{"compound": "cubic TiN", "space_group": "Fm-3m", "system": "brittle cleavage along a (100) sheet of Si solutes occupying N lattice sites, 2.79 Si per nm² or 1 per 4 primitive cells of the plane, neutral cell, cut between atomic planes 2.12 Å apart, with Ti and N outermost on both sides", "method": "r²SCAN", "unrelaxed separation energy at an opening displacement of 2.2 Å [J/m2]": 2.748, "energy per unit area to pull the two halves far apart without relaxation [J/m2]": 3.028}
{"compound": "Ruddlesden-Popper phase Ba5Hf4O13", "system": "stress-free, space group Ccce, the ideal Ruddlesden-Popper cell's axes a ≤ b, single domain at 0 K and fixed strain", "method": "LDA", "remark": "its symmetry isn't settled", "directionally averaged static relative permittivity εr": 36.5, "static κ along the a axis": 41.0, "zero-frequency dielectric constant for E ∥ b": 41.0, "static dielectric constant along c": 27.6}
{"compound": "monoclinic (P21/c) HfO2 with Sc on 12.5% of the cation sites and W on 6.25% of the cation sites", "system": "stress-free, one quasi-random Hf26Sc4W2O64 cell", "method": "LDA", "⟨ε^S⟩, static relative permittivity": 18.6, "lowest principal static dielectric constant at constant strain": 15.0, "intermediate principal static dielectric constant (strain-clamped)": 19.2, "largest principal static dielectric constant at fixed strain": 21.4}
{"compound": "α-quartz SiO2", "space_group": "P3221", "system": "Ir interstitial defect (Ir_{i}), charge +2, spin 1/2, about C1 symmetry, nucleus: O with 2 Si at 1.62 to 1.64 Å, 2.78 Å from the atom with the most spin", "method": "HSE06", "smallest-magnitude principal value of the ¹⁷O hyperfine tensor [MHz]": -8.36, "principal component of A(¹⁷O) with the second-largest magnitude [MHz]": -8.42, "oxygen-17 hyperfine interaction tensor eigenvalue farthest from zero [MHz]": -21.8, "core-polarization contribution to the ¹⁷O isotropic hyperfine coupling constant [MHz]": 3.26}
{"compound": "amorphous mixed oxide of indium, gallium and zinc in the atomic proportions 4:2:3", "system": "In atom (neighbours O at 2.17, 2.18, 2.21, 2.21, 2.29 and 2.30 Å; nearest metal Zn at 3.02 Å; 7.31 Å from the defect) at an O vacancy holding one H (charge 0; as H on metal; the missing O was bonded to 3 In; nearest metals In at 2.1 Å, In at 2.2 Å, In at 2.3 Å, Ga at 3.0 Å and Zn at 3.4 Å)", "method": "r²SCAN", "remark": "a learned potential made the glass; it may ionize in a larger cell; this form is never the stable one in HSE06", "integrated s spin density within the atom's PAW sphere [electrons]": 0.004, "p-electron spin moment of the atom within its PAW sphere [electrons]": 0.001, "local d spin magnetization in the PAW sphere [electrons]": 0.000}
{"compound": "exchange reaction RhF6(g) + In(CH3)3(g) → Rh(CH3)F5(g) + In(CH3)2F(g)", "method": "ωB97M-V//ωB97X-D3(BJ)", "remark": "not checked against measurements; DFT didn't confirm the whole path", "enthalpy of TS 2 of 2 at 298 K relative to the separated reactants, quartet surface [kJ/mol]": -379.0}
{"compound": "amorphous mixed oxide of indium, gallium and zinc in the atomic proportions 10:1:1", "system": "O atom (bonded to 2 In and 1 Ga; 2.85 Å from the defect) at an O vacancy with one H 3.3 Å away (charge -1; as H on metal; the missing O was bonded to 2 Ga and 1 Zn; the metals nearest to the vacant site are Ga at 1.6 Å, In at 2.0 Å, Ga at 2.2 Å, Zn at 3.3 Å and In at 3.7 Å)", "method": "r²SCAN", "remark": "such values missed their lab check; a learned potential made the glass; it may ionize in a larger cell; metals trap two of the electrons, and in HSE06 such forms are almost never as stable as charge +1; includes a lasting rearrangement of the glass", "nuclear quadrupole coupling constant C_Q of ¹⁷O [MHz]": 5.76, "ηQ": 0.47}
{"compound": "wurtzite AlN", "space_group": "P63mc", "system": "Hf-Zr pair (Hf_{Al}–Zr_{Al}), charge -1, spin 1/2, about Cs symmetry, nucleus: Al with 4 N at 1.88 to 1.90 Å, 5.41 Å from the atom with the most spin, mean of 2 alike", "method": "DD-PBE0 on HSE06 geometries", "quadrupole coupling constant CQ(²⁷Al) [MHz]": 1.81, "net spin within the atom's Voronoi cell [electrons]": 0.002}
{"compound": "4H-SiC", "space_group": "P63mc", "system": "Mg-Mg pair (Mg_{Si}–Mg_{Si}), 4H polytype, charge -1, spin 3/2, on the hexagonal site of Si and the quasi-cubic site of Si, about C1 symmetry, nucleus: Si with 4 C at 1.81 to 1.89 Å, 3.89 Å from the atom with the most spin", "method": "DD-PBE0 on HSE06 geometries", "net spin within the atom's Voronoi cell [electrons]": 0.006}
{"compound": "monoclinic HfO2", "space_group": "P21/c", "system": "S-S pair (S_{O}–S_{O}), charge -1, spin 1/2, on the O site with 3 Hf at a mean 2.08 Å and the O site with 3 Hf at a mean 2.08 Å, about C1 symmetry, nucleus: O with 3 Hf at 2.00 to 2.13 Å, 3.28 Å from the atom with the most spin", "method": "DD-PBE0 on HSE06 geometries", "a_iso(¹⁷O) [MHz]": -11.7, "axial component of the ¹⁷O hyperfine tensor, (A∥ − A_iso)/2 [MHz]": -4.78, "nuclear quadrupole coupling constant of ¹⁷O [MHz]": 1.09, "net spin within the atom's Voronoi cell [electrons]": 0.071}
{"compound": "bromellite (BeO)", "system": "Ag interstitial defect (Ag_{i}), in the lowest form on its migration path", "method": "r²SCAN", "remark": "a rival form or path lies close; not checked against measurements", "Ω_rel at q = 0 [Å^3]": 24.7}
{"compound": "interstitial O at the interface between SiO2 and Si0.75Ge0.25(001) strained to the Si lattice", "system": "0.9 Å into the Si0.75Ge0.25 from interface 2, bonded to 2 Si at charge 0", "method": "r²SCAN", "remark": "one site in one model; shallow levels aren't counted; the defect moves or rebonds away from this site", "equilibrium defect charge state across the full band gap of Si0.75Ge0.25 [e]": 0.00}
{"compound": "[Cr(C2H8N2)(OH)(H2O)3]2+ cation in aqueous media", "system": "octahedral, quartet, ligand bound by 2 amine N; ligand, in any protonation state: ethylenediamine", "method": "ωB97M-V/SMD//B3LYP-D4 with no outer waters", "HOMO energy [eV]": -10.053, "energy of the lowest unoccupied molecular orbital (which may be diffuse) [eV]": 0.409, "ΔG_solv (implicit solvent) [kJ/mol]": -902.4, "dipole moment about the center of mass [D]": 9.40}
{"compound": "clean (2×2)-reconstructed GaAs(111)A surface", "system": "reaction PH2C(CH3)3(g) → PHC(CH3)3* + H* (dissociative adsorption; PHC(CH3)3 goes to the Ga atom and H to the As atom) at two bonded surface atoms (bare Ga and bare As), 1.66 nm² cell", "method": "ωB97M-V//r²SCAN+rVV10", "remark": "r2SCAN+rVV10 missed its lab check on barriers", "activation barrier relative to the adsorbed state [eV]": 1.64, "transition state energy with respect to the isolated reactants [eV]": 0.74, "energy barrier of the reverse step [eV]": 1.16}
{"compound": "Si2N2O", "space_group": "Cmc21", "system": "B on Si's site, net spin 1 μB at charge 0 and 0 μB at charge -1", "method": "HISS", "remark": "such values missed their lab check", "photoluminescence linewidth at 0 K for recombination of a conduction-band electron with the defect in charge state 0 [eV]": 0.78}
{"compound": "formation of SiH3* and Br* from adsorbed SiH3Br on (010)-oriented ScSi with Sc/Si surface termination (Miller indices for c < a < b)", "method": "r²SCAN+rVV10//rev-vdW-DF2", "remark": "not checked against measurements", "reaction energy with each species adsorbed separately [eV]": -1.32}
{"compound": "reaction Ru(C2H5)Cp(CO)2* → Ru(CH3CH)Cp(CO)2* + H* on Ru(10-11)", "method": "rev-vdW-DF2", "remark": "the barrier may be far too high, as the path may not begin at the reactant's lowest pose", "zero-point vibrational energy correction to the forward reaction barrier [eV]": -0.08}
{"compound": "zinc-blende GaP", "space_group": "F-43m", "system": "vacancy of P, net spin 0 μB at charge +3 and 1 μB at charge +2", "method": "HSE06", "remark": "one charge is never the lowest (negative U)", "generalised configuration coordinate offset ΔQ between the +3 and +2 charge states [amu^½ Å]": 4.43, "largest atomic displacement between the +3 and +2 charge states [Å]": 0.26}
{"compound": "INT1 of neutral hydrolysis of the Si-N bond in the Si₃N₄ cluster model Si(OH)3-NHSiH3 in water", "system": "4 further explicit waters, in pure water, associative path; at this point: adduct", "method": "ωB97M-V/SMD//B3LYP-D4", "Si-N WBO (bond to leaving group)": 0.41, "IAO charge on the central Si atom [e]": 1.82, "IAO-derived partial atomic charge on the N being displaced [e]": -0.94}
{"compound": "substitutional Mo on the Si sublattice at the Σ5 (310)/[001] STGB in fluorite CoSi2", "system": "one solute atom per 0.89 nm²", "method": "RPBE", "remark": "not checked against measurements; the fracture surfaces are metastable; the host has moments that may be an artifact", "free-surface minus interface segregation energy per solute atom (Rice-Wang, negative = embrittling), with the solute at its as-cleaved surface site [eV]": 0.57}
{"compound": "a Si dangling bond (backed by two Si and one O) near the interface of HfSiO4 on Si(001)", "system": "0.7 Å into the Si from interface 1, the upper (001) face of Si against HfSiO4, total charge +1, reaction: Si-H + H in a bond of the channel → bare Si + H2", "method": "HISS + transition-state theory with a kT/h prefactor", "remark": "one path at one site in one model; the same calculation in HSE06 missed its lab check", "log10 of the ZPE-corrected reverse rate constant in s⁻¹ at 125 °C": 3.5, "log10 of the ZPE-corrected reverse rate constant in s⁻¹ at 400 °C": 7.6}
{"compound": "zinc-blende ZnS(110), with one H2S for each top Zn, a third of them split into SH and H", "system": "C atom (in C2H5Zn; bonded to 3 H and C) of the adsorbed product of the step S-H* + ZnEt2 → S-ZnEt* + C2H6, coverage 0.82 per nm²", "method": "r²SCAN ΔSCF on r²SCAN+rVV10 geometries", "remark": "not checked against measurements; the surface is metastable, as it has a lower form; the product may have lower forms", "C 1s XPS binding-energy shift relative to C bonded to 3 H and C in gaseous diethylzinc (DEZ) [eV]": -1.59, "initial-state part of the C 1s shift (relative to C bonded to 3 H and C in gaseous ZnEt2) [eV]": -0.46, "ΔBE_fs of C 1s referenced to C bonded to 3 H and C in gaseous ZnEt2 [eV]": -1.13}
{"compound": "isolated Pt atom on a MoS2 monolayer under 3% in-plane biaxial tensile strain", "method": "transition-state theory on rev-vdW-DF2 with r²SCAN+rVV10's prefactor", "remark": "the same calculation in r2SCAN+rVV10 missed its lab check on barriers", "surface-diffusion hop rate per path, lowest-barrier direction, 25 °C [s⁻¹]": 22, "surface-diffusion hop rate per path, lowest-barrier direction, 100 °C [s⁻¹]": 3500, "surface-diffusion hop rate per path, lowest-barrier direction, 250 °C [s⁻¹]": 1.1e+06, "surface-diffusion hop rate per path, lowest-barrier direction, 400 °C [s⁻¹]": 2.8e+07}
{"compound": "overall deposition reaction MoOCl4(g) + 2 Al(CH3)3(g) → Mo(s) + 2 Al(CH3)Cl2(g) + CO(g) + 3 CH4(g)", "method": "ωB97M(2) with measured sublimation enthalpies", "remark": "the same calculation in ωB97M-V missed its lab check", "298 K reaction enthalpy [eV]": -5.06}
{"compound": "cleavage of the Zn–S bond by HF in water for the Zn(OH)(H2O)2-SH cluster model of ZnS", "system": "3 further explicit waters, etchant at 1 mol/L, a path on which the metal first binds the new group", "method": "ωB97M-V/C-PCM//B3LYP-D4", "remark": "this method missed its lab check; the change with temperature is unreliable; the metal has fewer neighbors than in many solids, so may react far more easily than its film; the metal may hold too few waters; ωB97M-V's barriers on metals are below measured ones", "lg(k/s⁻¹) per bond from Eyring theory at 80 °C and c(etchant) = 1 mol/L": 3.0}
{"compound": "bare Ni(111)", "system": "ordered monolayer of the phosphonic acid C11H26NO3P (R-PO(OH)2 → RPO3H* + ½ H2, R = 11-aminoundecyl), 3.85 molecules per nm², 1 per cell", "method": "r²SCAN+rVV10 on rev-vdW-DF2 geometries", "remark": "this kind of calculation missed its lab check; such changes were mostly too negative", "change in work function after coating (Δφ) [eV]": -1.70}
{"compound": "reaction Ir(MeCp)(chd)* → Ir(MeCp)* + chd* on Ir(211) precovered with 7.7 O per nm²", "system": "1.82 nm² cell, chd: 1,3-cyclohexadiene", "method": "optB88-vdW//rev-vdW-DF2", "remark": "the same calculation in rev-vdW-DF2 missed its lab check on clean surfaces' barriers; the barrier may be far too high, as the path may not begin at the reactant's lowest pose; DFT didn't follow the whole path; it binds differently on the clean surface; the clean surface's value is doubtful", "change in transition-state energy from the clean surface, with both energies relative to the gas [eV]": 2.54}
{"compound": "hexagonal NbSi2", "space_group": "P6222", "system": "Na atom occupying a Si lattice site (Na_{Si})", "method": "r²SCAN", "remark": "not checked against measurements", "heat of solution of sodium (references: bulk Na and bulk Si) [eV]": 3.19}
{"compound": "HfSe2(1L)/Ga2Se3(1L) stack (polar Ga2Se3, α-In2Se3 prototype)", "system": "1×1 on 1×1 cells, the polar layer strained to fit, as the polar layer's dipole switches from away from HfSe2 to toward it", "method": "HSE06-D3(BJ) on r²SCAN+rVV10 geometries", "remark": "not checked against measurements", "change in the electric potential rise from the lower to the upper vacuum region [V]": 2.656}
{"compound": "Si0.5Ge0.5(100) passivated with OH on the Si end and H on the Ge end of every dimer, switching sides from one dimer to the next in the row", "system": "O atom (bonded to 2 Si of the surface) of adsorbed atomic O, coverage 0.82 per nm²", "method": "r²SCAN+rVV10", "remark": "one random arrangement of the alloy; a bond of the surface opens", "min. O-Si bond length (to surface) [Å]": 1.63, "longest O–Si bond length to the surface [Å]": 1.66, "height above the topmost non-hydrogen atom of the adsorbate-free surface [Å]": -1.6}
{"compound": "(001) face of germanium (2×1 structure, rest of the surface covered with Cl)", "system": "band of the Ge-Si stretch of SiH3 bonded to Ge (one mode per cell) at the reacting site after the step SiH4(g) → SiH3* + H* (at the two atoms of one dimer (bare Ge and bare Ge)), 2.6 nm² cell", "method": "PBEsol", "remark": "the product may have lower forms", "harmonic vibrational wavenumber ν̃ [cm-1]": 333}
{"compound": "TS2 of the aqueous Sc(OH)F(H2O)-NHSc(OH)2(H2O) + HF + H3O⁺ reaction (Sc–N cleavage, cluster model of ScN)", "system": "3 further explicit waters, etchant at 1 mol/L, its parts already together, a path on which the metal first binds the new group; at this point: Sc-N breaks and H transfer", "method": "B3LYP-D4/C-PCM", "scandium–nitrogen separation along the bond to the leaving group [Å]": 2.682, "magnitude of the imaginary frequency ν‡ [cm-1]": 953}